{"formula": "near-interface oxygen vacancy in a-HfO2/a-In3GaZn2O8", "case": "at a depth of 4.0 Å in amorphous In3GaZn2O8 from interface 1, with 3 In and 1 Zn nearest neighbors", "xc": "DFT-HSE06", "remark": "one site in one model; one charge is only metastable; the glass itself may hold the carrier; the defect moves or rebonds away from this site; not converged with the cell's size; a lower structure may be missing; this method missed its lab check", "ε(+2/0) − E_VBM, a-In3GaZn2O8 [eV]": 2.50, "energy from the +2/0 transition level up to the amorphous In3GaZn2O8 CBM [eV]": -0.24, "ε(+2/0) − E_VBM, a-HfO2 [eV]": 2.76, "energy from the +2/0 transition level up to the amorphous HfO2 CBM [eV]": 2.80}
{"formula": "an O vacancy with added H near the interface of amorphous Al2O3 on amorphous In3GaZn2O8", "case": "1.3 Å into the amorphous In3GaZn2O8 from interface 1", "xc": "TASK", "remark": "one site in one model; one charge is only metastable; the glass itself may hold the carrier; the passivant doesn't stay bonded at the defect; includes a wider rearrangement of the stack; the same calculation in HSE06 missed its lab check", "ε(+3/+2) − E_VBM, a-In3GaZn2O8 [eV]": 2.88}